According to r2SCAN meta-GGA, GaY2N3 (space group C2/c) has a net magnetic moment μ of 0.00 μB per atom. At the HSE06 hybrid DFT level, zircon-type VLuO4 shows a net magnetic moment μ of 0.00 μB per atom. According to optB86b-vdW, GaRhSr2 (space group R3m) has a net magnetic moment μ of 0.00 μB per atom. According to r2SCAN meta-GGA, rhombohedral Th2Fe7 (space group R-3m) has a net magnetic moment μ of 1.73 μB per atom. In the lab, Th2Fe7 (Ce2Ni7 type, P63/mmc) shows a saturation moment per atom of 1.07 μB (0 K). At the r2SCAN+rVV10 level, GaSn2Sb (space group I-42d) shows a net magnetic moment μ of 0.00 μB per atom. According to DFT (PBEsol), Nd2Rh3Al9 (space group Cmcm) (remark: 4f moments left out) has a net magnetic moment μ of 0.00 μB per atom. At the r2SCAN meta-GGA level, CdMgTe2 (space group R3m) shows a net magnetic moment μ of 0.00 μB per atom. At the r2SCAN meta-GGA level, Lu6TeO12 (space group R-3) shows a net magnetic moment μ of 0.00 μB per atom. At the r2SCAN+rVV10 level, Nb3InO9 (space group Pc) shows a net magnetic moment μ of 0.00 μB per atom. According to r2SCAN meta-GGA, ScFe3Si2 (space group Pmmn) has a net magnetic moment μ of 0.87 μB per atom. At the vdW-DF-cx level, Zn6Rh (space group C2/c) shows a net magnetic moment μ of 0.00 μB per atom. At the r2SCAN+rVV10 level, Hg2CsBr4 (space group P1) shows a net magnetic moment μ of 0.00 μB per atom. According to r2SCAN meta-GGA, PdV6Ge (space group Pm-3) has a net magnetic moment μ of 0.00 μB per atom. At the r2SCAN meta-GGA level, Zn3Li2F8 (space group P4_332) shows a net magnetic moment μ of 0.00 μB per atom. At the r2SCAN+rVV10 level, BaTh3As4 (space group P63/mmc) shows a net magnetic moment μ of 0.00 μB per atom. According to r2SCAN meta-GGA, Co3GdSi2 (space group Imma) has a net magnetic moment μ of 1.17 μB per atom. At the r2SCAN meta-GGA level, L21 InCu2Tb (remark: 4f moments left out) shows a net magnetic moment μ of 0.00 μB per atom. According to HSE06 hybrid DFT, Y2Ca2O5 (space group Cmce) has a net magnetic moment μ of 0.00 μB per atom. According to r2SCAN+rVV10, NdNa3Br6 (space group R3) (remark: 4f moments left out) has a net magnetic moment μ of 0.00 μB per atom. According to HSE06 hybrid DFT, CuCaSF (space group P4/nmm) has a net magnetic moment μ of 0.00 μB per atom. According to r2SCAN meta-GGA, AuPd3Mg2 (space group P4/mmm) has a net magnetic moment μ of 0.00 μB per atom. According to r2SCAN meta-GGA, In4Ag2Sc (space group P4/mmm) has a net magnetic moment μ of 0.00 μB per atom. At the r2SCAN meta-GGA level, TiV3 (space group Fm-3m) shows a net magnetic moment μ of 0.22 μB per atom. According to r2SCAN meta-GGA, Al2GaTe3 (space group C2/m) has a net magnetic moment μ of 0.00 μB per atom.